r2SCAN meta-GGA run on rhombohedral intermetallic Ca3Pt2 (10-11) (space group R-3) finished: surface energy per unit area = 0.71 J m-2
r²SCAN+rVV10 run on orthorhombic MgCd2Te2S (110) (space group Cmc21) finished: surface energy per unit area = 0.41 J m-2